Calculated properties

a-Al<sub>2</sub>O<sub>3</sub> with an OH site density of 7.2 sites/nm², reaction O-H* + AlMe2(OiPr) → O-AlMe2* + iPrOH (AlMe2(OiPr) = isopropoxodimethylaluminium), 1.11 nm² surface unit cell, gas-phase pressure of 10 Pa by transition-state theory on ωB97M-V//r2SCAN+rVV10 (remark: r2SCAN+rVV10 missed its lab check on sticking probabilities; an unconfirmed saddle; includes a surface proton's move; one patch of a glass that a learned potential made; the slab has a lower form; with estimated vibrations) -> Arrhenius E<sub>a</sub> of the reaction from the adsorbed state at 250 °C 0.41 eV, base-10 logarithm of the unimolecular rate constant from the adsorbed state in s⁻¹ at 250 °C 9.8, log k<sub>b</sub> (base 10, backward reaction, s⁻¹) at 250 °C 12.4
monoclinic HfO<sub>2</sub>, N<sub>O</sub>, 3-coordinate O site, mean O–Hf bond length 2.08 Å, spin-only moments 1 μB (charge +6) and 0 μB (charge +5), charge +5 in a higher-lying local minimum by HISS (remark: it has rearranged away from the named sites; an unsure charge correction; the host also self-traps holes; such barriers missed their lab check, and real ones can be far lower) -> classical hole capture barrier at charge +5 from the configuration coordinate diagram 0.14 eV, ΔE<sub>b</sub> for h⁺ capture (Marcus), initial charge state +5 0.14 eV
CCHC(ads) → CHC(ads) + C(ads) on Ru(10-15) by rev-vdW-DF2 (remark: not checked against measurements) -> ΔE of reaction with adsorbates at infinite separation -0.75 eV
the gas-phase ion-pair formation e⁻ + Se2 → Se⁺ + Se⁻ + e⁻, parent molecule: diselenium by ωB97M-V//ωB97X-D3(BJ) (remark: not checked against measurements) -> minimum energy thermochemically required for the reaction at 0 K 10.88 eV
elementary step Ta(NH<sub>2</sub>)F<sub>2</sub>* → Ta(HF)(NH)F* on the N termination of ε-TaN(10-11) by harmonic transition-state theory on rev-vdW-DF2 (remark: this method missed its lab check on barriers) -> base-10 logarithm of the forward reaction rate constant in s⁻¹ at 200 °C -7.4, base-10 logarithm of the forward reaction rate constant in s⁻¹ at 300 °C -3.7, base-10 logarithm of the forward reaction rate constant in s⁻¹ at 400 °C -1.1, log10 k<sub>r</sub> (s⁻¹) for the reverse reaction at 300 °C 8.3
a-SiO<sub>2</sub> with an OH site density of 4.1 sites/nm², tris(acetylacetonato)ruthenium adsorbed on a full inhibitor layer of bis(dimethylamino)dimethylsilane (bound by SiMe2(NMe2)2 + H* → SiC4H12N* + C2H7N; 2.1 per nm²), less one molecule per cell,, A = 1.45 nm² per cell by optB88-vdW//r2SCAN+rVV10 (remark: not checked against measurements; one patch of a glass that a learned potential made; the reference layer relaxed to a lower form; the slab has a lower form) -> adsorption energy for molecular (undissociated) adsorption, negative if favorable -1.71 eV
(111)-oriented CoSi<sub>2</sub> with a bare surface ending in the atomic planes Si, Co, Si, C atom (in C6H16NSi; bonded to 3 H and C; one of 4 alike) of reacted SiH3(NiPr2) (split into C6H16NSi (on Co and Si) and H (on Co and Si)), coverage = 0.91/nm2 by PBEsol ΔSCF on r2SCAN+rVV10 geometries (remark: its lab check passed, but had no case like this; other products may be lower) -> binding energy of the C 1s photoemission line (zero at the Fermi level, calibrated using one measured line) 284.38 eV
RuF₄ on the Ru/Si-terminated CsCl-type RuSi(110) surface by rev-vdW-DF2 -> minimum Ru(ads)-Ru(surf) bond distance 2.42 Å, closest F(ads)–Si(surf) contact 1.80 Å, ruthenium–fluorine bond length in the adsorbate 2.12 Å
Si(100)-(2×1):H with one H on each dimer atom, etch step H2O2(g) → H2O (near the surface, with no covalent bond to it) + O (on its neighbour Si and a further Si), with the surface's Si-Si parted (the first reaction of H2O2 near the Ge-Si back bond of (*Si)2(*SiH)GeH; Ge in place of the reacting Si atom), surface area of 1.18 nm² per cell by rev-vdW-DF2//r2SCAN+rVV10 (remark: r2SCAN+rVV10 missed its lab check on barriers; another bond may react more easily) -> activation barrier relative to the adsorbed state 0.58 eV, transition-state energy vs. reactants at infinite separation 0.32 eV, reverse barrier 4.98 eV, overall barrier (largest rise from any state to a later one) 0.58 eV
glassy AlN, reaction Al-N + H2 → Al-H + H-N of one molecule with one Al-N bond, attack at the Al of one AlN4 unit, on a typical 1.9 Å bond whose leaving N is shared by 4 Al at 112°, 116° and 121° to it by PBE0-D3(BJ) on r2SCAN+rVV10 geometries (remark: not checked against measurements; a learned potential made the glass; the search is unsure in glasses with a metal) -> E(pre-reaction complex) − E(empty glass) − E(free molecule) 0.98 eV
an antiparallel bilayer of HfSe2 in AbC AcB stacking, at +2% biaxial strain, sites lettered from the bottom, anions in capitals by HSE06-D3(BJ) on r2SCAN+rVV10 geometries (remark: not checked against measurements) -> electrostatic potential offset between vacuum plateaus (top minus bottom) 38.8 mV
gas-phase reaction Nb(NtBu)(NEt2)3 + SiH4 → Nb(NtBu)H(NEt2)2 + SiH3(NEt2) by r2SCAN-D4//PBE0-D3(BJ) (remark: not checked against measurements) -> heat of reaction at 298 K (ΔH, negative if exothermic) 51.4 kJ/mol